Computed values

r2SCAN run on baddeleyite (ZrO2), (v_{Zr}–v_{O}) defect complex, lowest formation energy configuration for each q (remark: its two charges lie on unlike sites or axes; not checked against measurements) finished: trap level E_t − E_v (2−/3−) = 4.13 eV, pressure derivative of the (-2/-3) level position above the valence-band maximum = 26 meV/GPa, ∂(E_CBM − ε(-2/-3))/∂P = -25 meV/GPa
HSE06 run on zinc-blende ZnS, As_{S} center (remark: a charge may not be stable; the host's gap may be too narrow; not checked against measurements) finished: trap level E_t − E_v (2+/+) = 0.07 eV, trap depth E_c − E_t (2+/+) = 3.31 eV
HSE06 run on monoclinic HfO2 (P21/c), Br on O's site, on the O site with 3 Hf neighbours at a mean 2.08 Å, net spin 1 μB at charge +4 and 0 μB at charge +3 (remark: it has rearranged away from the named sites; one charge is never the lowest (negative U); the host itself traps this carrier about as well) finished: trap level E_t − E_v (4+/3+) = 0.08 eV, trap depth E_c − E_t (4+/3+) = 5.63 eV
r²SCAN+rVV10+SOC run on O2 on Se's site in free-standing monolayer PdSe2 (pentagonal) (remark: such values missed their lab check) finished: trap level E_t − E_v (0/−) = 1.78 eV, trap depth E_c − E_t (0/−) = -0.18 eV, ε(0/-1) vs. vacuum = -3.82 eV
r2SCAN run on cubic Y2O3 (Ia-3, cubic), Hf_{Y} center, lowest formation energy configuration for each q (remark: its two charges lie on unlike sites or axes; one charge would lose its carrier to a band; not checked against measurements) finished: trap level E_t − E_v (0/−) = 4.75 eV, pressure derivative of the (0/-1) level position above the valence-band maximum = 26 meV/GPa, ∂(E_CBM − ε(0/-1))/∂P = 1 meV/GPa
DD-r²SCAN run on β-Ga2O3 (C2/m, monoclinic), Mn_{Ga} center, lowest formation energy configuration for each q (remark: not checked against measurements) finished: trap level E_t − E_v (+/0) = 2.62 eV, pressure derivative of the (+1/0) level position above the valence-band maximum = 26 meV/GPa, ∂(E_CBM − ε(+1/0))/∂P = 19 meV/GPa
rev-vdW-DF2 run on substitutional Mo at one Te site next to a vacant Te site in the same Te plane of freestanding single-layer 2H-MoTe2 (remark: such values missed their lab check) finished: trap level E_t − E_v (2+/+) = -0.43 eV, trap depth E_c − E_t (2+/+) = 1.54 eV, ε(+2/+1) vs. vacuum = -5.51 eV, trap level E_t − E_v (−/2−) = 1.43 eV, trap depth E_c − E_t (−/2−) = -0.32 eV, ε(-1/-2) vs. vacuum = -3.65 eV
r2SCAN run on 4H-SiC (P6_3mc, hexagonal), Ir_{i} center, lowest formation energy configuration for each q (remark: not checked against measurements) finished: trap level E_t − E_v (+/0) = 1.40 eV, pressure derivative of the (+1/0) level position above the valence-band maximum = 1 meV/GPa, ∂(E_CBM − ε(+1/0))/∂P = 1 meV/GPa
DD-r²SCAN run on low quartz (SiO2), Si_{i} center, total magnetic moment 0 μB for q = +4 and 1 μB for q = +3, metastable configuration at q = +3 (remark: one charge is never the lowest (negative U); an unsure charge correction) finished: trap level E_t − E_v (4+/3+) = 4.75 eV, trap depth E_c − E_t (4+/3+) = 5.83 eV
G0W0 from r²SCAN + r²SCAN relaxation energies run on ordered In0.125Al0.875N (Cm, monoclinic), Cl_{i} center, ordered alloy (remark: a lower state may be missing; not converged with the cell's size; the host's gap may be too narrow; not checked against measurements) finished: trap level E_t − E_v (+/0) = 3.37 eV, trap level E_t − E_v (0/−) = 3.40 eV
r²SCAN with HSE06 band edges run on α-Si3N4 (P31c, trigonal), Pd_{Si} center, substitutional on Wyckoff letter c (multiplicity 6), nitrogen coordination number 4, mean neighbour distance 1.74 Å (remark: less sure for a partly filled d or f shell; a charge may not be stable; the carriers may be the host's own; the host's gap may be too narrow) finished: trap level E_t − E_v (2+/+) = 0.24 eV, trap depth E_c − E_t (2+/+) = 5.89 eV
DD-r²SCAN run on Ge, Y_{Ge} center, M_tot = 0 μ_B at q = +1, M_tot = 1 μ_B at q = 0 (remark: it has rearranged away from the named sites; one charge is never the lowest (negative U)) finished: trap level E_t − E_v (+/0) = 0.02 eV, trap depth E_c − E_t (+/0) = 0.69 eV
DD-r²SCAN run on GaN, v_{Ga} center, lowest formation energy configuration for each q (remark: the spin is unsure; not checked against measurements) finished: trap level E_t − E_v (+/0) = 1.01 eV, pressure derivative of the (+1/0) level position above the valence-band maximum = -23 meV/GPa, ∂(E_CBM − ε(+1/0))/∂P = 61 meV/GPa
DD-r²SCAN run on diamond (C), Tc_{C} center, lowest formation energy configuration for each q finished: trap level E_t − E_v (0/−) = 3.13 eV, pressure derivative of the (0/-1) level position above the valence-band maximum = 1 meV/GPa, ∂(E_CBM − ε(0/-1))/∂P = 5 meV/GPa
DD-r²SCAN run on zinc-blende Si0.5Ge0.5, Ir_{Si} center, atomically ordered alloy, global-minimum geometry for each charge state q (remark: the same atoms are lower as another defect; the spin is unsure; not checked against measurements) finished: trap level E_t − E_v (0/−) = 0.87 eV, pressure derivative of the (0/-1) level position above the valence-band maximum = -3 meV/GPa, ∂(E_CBM − ε(0/-1))/∂P = -14 meV/GPa
r²SCAN+rVV10 with HSE06 band edges run on 3R-MoS2, Fe_{i} center (remark: a lower state may be missing; less sure for a partly filled d or f shell; a charge may not be stable) finished: trap level E_t − E_v (−/2−) = 1.33 eV, trap depth E_c − E_t (−/2−) = 0.09 eV
DD-RSH-CAM + a hydrogenic model with r²SCAN's band mass run on ordered Ge0.25Si0.75 (P-4m2, tetragonal), B_{Si} center, at the 1c lattice site of an ordered alloy, surrounded by 4 silicon atoms averaging 2.36 Å from the site (remark: this method missed its lab check) finished: trap level E_t − E_v (0/−) = 0.03 eV, trap depth E_c − E_t (0/−) = 0.87 eV
HSE06 run on ferroelectric LiTaO3 (R3c, rhombohedral), C_{Li} center (remark: the host's gap is unsure) finished: trap level E_t − E_v (3+/+) = 4.20 eV, trap depth E_c − E_t (3+/+) = 1.29 eV
DD-RSH-CAM run on HfZrO4 (Cmmm), As on O's site, on the 4g site with 1 Hf + 2 Zr neighbours at a mean 2.10 Å (remark: an unsure finite-size correction; this method missed its lab check) finished: trap level E_t − E_v (5+/3+) = 3.49 eV, trap depth E_c − E_t (5+/3+) = 2.96 eV
G0W0 from r²SCAN + r²SCAN relaxation energies run on Si2ON2 (Cmc21), interstitial As (remark: a lower state may be missing; the host's gap may be too narrow; not converged with the cell's size; not checked against measurements) finished: trap level E_t − E_v (+/0) = 3.90 eV, trap level E_t − E_v (0/−) = 4.55 eV
r²SCAN+rVV10 run on Fe on Hf's site in free-standing monolayer 1T-HfS2 (remark: the carrier is lower when delocalised; such values missed their lab check) finished: trap level E_t − E_v (2+/+) = -0.93 eV, trap depth E_c − E_t (2+/+) = 2.55 eV, ε(+2/+1) vs. vacuum = -7.63 eV
G0W0 from r²SCAN + r²SCAN+rVV10 relaxation energies run on h-BN (P6_3/mmc, hexagonal), Li_{B} center (remark: an unsure finite-size correction; the host's gap may be too narrow; not converged with the cell's size; not checked against measurements) finished: trap level E_t − E_v (−/2−) = 3.70 eV
HSE06 run on interstitial S inside the layer in free-standing monolayer WS2 (2H) under 4% biaxial tension (remark: the same atoms are lower as another defect; a charge is only barely stable; such values missed their lab check) finished: trap level E_t − E_v (+/0) = 0.02 eV, trap depth E_c − E_t (+/0) = 1.36 eV, ε(+1/0) vs. vacuum = -5.87 eV
rev-vdW-DF2 run on free-standing 2H-MoSe2 monolayer with an adsorbed Mo atom (remark: the same atoms are lower as another defect; such values missed their lab check) finished: trap level E_t − E_v (+/0) = 0.80 eV, trap depth E_c − E_t (+/0) = 0.70 eV, ε(+1/0) vs. vacuum = -4.74 eV, trap level E_t − E_v (0/−) = 0.58 eV, trap depth E_c − E_t (0/−) = 0.92 eV, ε(0/-1) vs. vacuum = -4.96 eV
DD-RSH-CAM run on zinc-blende InP (F-43m), interstitial Ti (remark: a lower state may be missing; less sure for a partly filled d or f shell; this method missed its lab check) finished: trap level E_t − E_v (3+/2+) = 0.35 eV, trap depth E_c − E_t (3+/2+) = 1.10 eV, trap level E_t − E_v (2+/+) = 1.37 eV, trap depth E_c − E_t (2+/+) = 0.08 eV
DD-r²SCAN run on Si, Ti_{Si} center, lowest formation energy configuration for each q finished: trap level E_t − E_v (0/−) = 0.97 eV, pressure derivative of the (0/-1) level position above the valence-band maximum = 2 meV/GPa, ∂(E_CBM − ε(0/-1))/∂P = -19 meV/GPa; vs experiment: Si (Fd-3m): defect level above the valence band 0.26 eV (for Ti, acceptor)
dielectric-dependent range-separated hybrid r²SCAN run on Mg_Si point defect in suspended monolayer MoSi2N4 (remark: such values missed their lab check) finished: trap level E_t − E_v (0/−) = 0.84 eV, trap depth E_c − E_t (0/−) = 2.01 eV, ε(0/-1) vs. vacuum = -5.19 eV
rev-vdW-DF2 run on Sb_Se in free-standing monolayer 2H-WSe2 (remark: such values missed their lab check) finished: trap level E_t − E_v (+/0) = -0.25 eV, trap depth E_c − E_t (+/0) = 1.85 eV, ε(+1/0) vs. vacuum = -5.56 eV, trap level E_t − E_v (0/−) = 0.52 eV, trap depth E_c − E_t (0/−) = 1.08 eV, ε(0/-1) vs. vacuum = -4.79 eV
HSE06 (relaxed in HSE06) run on interstitial oxygen in low-density amorphous InGaZnO4 (5.24 g/cm³), at a site where it rests at charge 0 as a peroxide ion, with O bonded to Ga at 1.87 Å, Zn at 2.11 Å, and O bonded to Ga at 1.91 Å, In at 2.54 Å (remark: a learned potential made the glass; not checked against measurements, and a related check on crystals missed; one site in one model) finished: trap level E_t − E_v (0/2−) = 1.17 eV
DD-r²SCAN run on AlN, (v_{Al}–Mg_{Al}) defect complex, lowest formation energy configuration for each q (remark: the spin is unsure; its two charges lie on unlike sites or axes; not checked against measurements) finished: trap level E_t − E_v (0/−) = 2.10 eV, pressure derivative of the (0/-1) level position above the valence-band maximum = -8 meV/GPa, ∂(E_CBM − ε(0/-1))/∂P = 52 meV/GPa
r2SCAN run on O_i defect in amorphous Ga-Zn oxide, cation ratio Ga:Zn = 1:5, peroxide dumbbell when relaxed at charge 0, O–Zn 1.93/1.95 Å at one end, O–Zn 1.95 Å and O–Ga 1.98 Å at the other (remark: a learned potential made the glass; not checked against measurements, and a related check on crystals missed; one site in one model) finished: trap level E_t − E_v (0/2−) = 0.51 eV
HSE06 run on N-doped amorphous Ga-Zn-O (one N_O, Ga:Zn = 5:1), O site originally coordinated by two Ga at 1.81 and 1.84 Å and one Zn at 2.08 Å (remark: a learned potential made the glass; not checked against measurements, and a related check on crystals missed; one site in one model) finished: trap level E_t − E_v (+/−) = 1.73 eV